DFT results

GeSe$_2$ (germanium(IV) selenide) (R-3m, #166), in the PtSe$_2$ lattice by rVV10 (remark: without LO-TO splitting) → ω$_{max}$(Γ) 240 1/cm
MgTaAu$_2$ (I4/mmm, #139), in the MgTaIr$_2$ lattice by r²SCAN → average nearest-neighbor distance 2.728 Å, ⟨d$_{NN}$⟩ (Au site, 12-fold coordination) 2.812 Å
Rb$_3$AgMg$_4$Sb$_4$ (I4mm, #107) by r²SCAN (remark: doubtful: the gap is so narrow that the bands may be inverted) → electron effective mass m* 0.35 mₑ
K2NaLiCu4Se4 (C2/m) by r2SCAN+D3(BJ) → ΔE$_f$ -0.76 eV atom⁻¹
AsSeCl (P2$_1$/m, #11) by r2SCAN+D3(BJ) → calculated minimum direct energy gap 1.139 eV
ZnIn$_2$GeN$_4$ (I-42m, #121) by LDA → V/N 13.1 Å³ per atom
InGa$_3$Al$_2$P$_6$ (Cm, #8) by r²SCAN → ΔE$_f$ -0.56 eV atom⁻¹
In$_3$Al$_2$P$_2$Sb$_3$ (R3m, #160), biaxially strained by +1.5% in the (0001) plane by HSE → calculated bandgap energy 0.32 eV
Cd$_3$Zn$_3$S$_4$Te$_2$ (P3m1, #156) by r²SCAN → unit-cell parameter a 4.159 Å, cell length c 20.34 Å, mass per unit volume 4.997 g/cm3, average nearest-neighbor distance 2.443 Å
Ti2CuB2 (Cmmm) by PET-OMAD-S (machine-learned potential) → minimum optical phonon frequency ω$_{min}$ at the Γ point (imaginary modes negative) 187.2 1/cm
Li3Lu2ScSe6 (P-31m) by r²SCAN → mass per unit volume 5.654 g/cm3, average nearest-neighbor distance 2.765 Å, unit-cell parameter a 6.757 Å, cell length c 6.608 Å, ⟨d$_{NN}$⟩ (Se site, 6-fold coordination) 2.794 Å
MgWO$_4$ (magnesium tungsten oxide) (I4$_1$/a, #88) by LDA → Γ-point frequency of the computational cell's topmost phonon branch 893.6 1/cm